Computed values

crystal	symmetry	system	functional	remark	result	measured
Lu1 O4 Y1	-	film, in (010) orientation,, thickness ≈ 7 Å, indices referred to the ordered cell, Sc substituted for the outermost Lu	r2SCAN	-	ionisation energy 4.56 eV	-
cesium strontium fluoride	P4/mbm	neutral vacant F site (4-fold site), 40-site supercell, all Δμ = 0 relative to the elemental phases	r2SCAN+D3(BJ)	doubtful: it includes the strain energy of another functional's geometry	formation energy 6.62 eV	-
C4 Fe1 Sc3	Immm	(010) surface, 10.8 Å thick layer	HSE06	-	magnetization M 0.31 μB/atom	-
Au1 Pd9 Ta2	P4/mmm	neutral vacant Pd site (site 4 of 4), 24-site supercell, all Δμ = 0 relative to the elemental phases	r2SCAN	-	formation energy 1.98 eV	-
zirconium titanate	I4₁md	(110) surface, 7.1 Å thick layer	LDA	-	electron affinity 5.23 eV	-
Ag2 Au3 Pt2	C2/m	(100) surface, 9.5 Å thick layer	HSE03	-	work function φ 5.25 eV	-
Ag1 Al1	P2₁/m	(001) surface, 19.9 Å thick layer	HSE06	doubtful: it includes the strain energy of another functional's geometry	E_surf 0.93 J m⁻²	-
delafossite copper indium oxide	R3̄m	-	AM05	-	calculated band gap Eg 0.29 eV	-
ilmenite cadmium metastannate	-	substitutional As impurity at the O site, 1 out of 24	PBEsol	-	calculated width of the largest electronic gap close to EF 0.782 eV; calculated energy gap between occupied and unoccupied states 0.000 eV	undoped CdSnO3 (ilmenite, R-3): band gap 3.07 eV
Cu4 La1 Pt1	F4̄3m	neutral vacant Pt site, 24-site supercell, all Δμ = 0 relative to the elemental phases	PBEsol	-	formation energy 2.07 eV	-
PtPd2Te3Se3	P3m1	neutral Te-on-Pt antisite, 36-atom cell, from the pure elements	MACE-MPA-0 (machine-learned potential)	-	formation energy 1.58 eV	-
Au4 Ba3 Cu2	C2/m	(001) surface, 8.7 Å thick layer	HSE06	-	work function φ 2.75 eV	-